Simulation summary

Calculations on a sheet of GeS (on the lattice of GeSe) with PBEsol yield an electron affinity of 3.60 eV.